{"formula": "Fe2CoNi", "sg": "P2/m", "xc": "AM05", "net magnetization [μB/atom]": 1.9}
{"formula": "TiVFe2", "sg": "P4/mmm", "xc": "DFT (LDA)", "net magnetization [μB/atom]": 0.1}
{"formula": "NiCu3TlAs10", "sg": "R3m", "xc": "DFT-PBE", "net magnetization [μB/atom]": 0.0}
{"formula": "Sr2RuNbO6", "sg": "I4/m", "case": "biaxially strained by -1.6% in the (001) plane", "xc": "DFT-PBEsol", "net magnetization [μB/atom]": 0.1}
{"formula": "V2AlO4", "sg": "Imma", "xc": "DFT-r2SCAN", "net magnetization [μB/atom]": 0.7}
{"formula": "Pt4CoAl3", "sg": "P3m1", "case": "on the lattice of Rh4CoAl3", "xc": "DFT-r2SCAN", "net magnetization [μB/atom]": 0.2}
{"formula": "VC2", "sg": "P6/mmm", "case": "lattice fixed to that of VB2", "xc": "vdW-DF-cx", "net magnetization [μB/atom]": 0.0}
{"formula": "MnFeNi2", "sg": "Pmmm", "case": "biaxially strained by +2.4% in the (001) plane", "xc": "DFT-PBEsol", "remark": "not the ground state", "net magnetization [μB/atom]": 1.3}
{"formula": "MnZnAl4Te8", "sg": "C2", "case": "+1% biaxial strain in the (001) plane", "xc": "PW91", "net magnetization [μB/atom]": 0.4}
{"formula": "CuCoS2", "sg": "P-6m2", "xc": "DFT (LDA)", "net magnetization [μB/atom]": 0.4}
{"formula": "KMnP", "sg": "P4/nmm", "case": "+3% biaxial strain in the (001) plane, other dimensions held", "xc": "DFT (LDA)", "remark": "not the ground state", "net magnetization [μB/atom]": 0.5}
{"formula": "Fe3CoNi3", "sg": "Cm", "xc": "DFT-PBEsol", "net magnetization [μB/atom]": 1.6}
{"formula": "Ag3MnFe2O6", "sg": "P-3m1", "xc": "DFT-r2SCAN", "net magnetization [μB/atom]": 0.0}
{"formula": "BaZrNi10", "sg": "P6/mmm", "case": "biaxially strained by -2% in the (0001) plane", "xc": "DFT-PBE", "net magnetization [μB/atom]": 0.2}
{"formula": "cubic calcium ruthenium trioxide", "sg": "Pm-3m", "xc": "DFT (LDA)", "net magnetization [μB/atom]": 0.2}
{"formula": "Na2Mn2TeO6", "sg": "C2/m", "xc": "DFT-r2SCAN", "net magnetization [μB/atom]": 0.0}